Formula  Space group  Method  Energy separation between the two highest valence bands [eV]
CsS$_{2}$IO$_{8}$  C2/m, No. 12  r2SCAN meta-GGA  0.27
Rb2Na2ZrTe4  C222  r2SCAN+rVV10  0.67
Ac$_{2}$O$_{2}$Te  I4/mmm, No. 139  r2SCAN meta-GGA  0.00
CsV$_{3}$O$_{6}$(SeO$_{3}$)$_{2}$  P6$_{3}$, No. 173  r2SCAN meta-GGA  0.00
SrB$_{2}$Se$_{4}$  R$\bar{3}$, No. 148  r2SCAN+rVV10  0.04
Nb$_{2}$Si$_{2}$O$_{8}$(SO$_{4}$)  Cc, No. 9  r2SCAN meta-GGA  0.15
FeMo2Se4  P-1  r2SCAN meta-GGA  0.12
Cs$_{3}$RbAu$_{2}$P$_{2}$  Pm, No. 6  r2SCAN+rVV10  0.93
NOF  P2$_{1}$2$_{1}$2$_{1}$, No. 19  r2SCAN+rVV10  0.00
BaCaV$_{2}$O$_{7}$  Pnma, No. 62  r2SCAN meta-GGA  0.00
PbBiO2At  I4mm  r2SCAN meta-GGA  0.50
AcAgOSe  P4/nmm, No. 129  r2SCAN meta-GGA  0.00
C$_{8}$H$_{15}$NO$_{6}$  P1, No. 1  r2SCAN+rVV10  0.05
CsVF$_{6}$  R$\bar{3}$m, No. 166  r2SCAN meta-GGA  0.00
Pr4O4(AsO4)Br  P42/m  r2SCAN meta-GGA  0.00
Tl3Tb2BiSe6  C2/m  r2SCAN+rVV10  1.06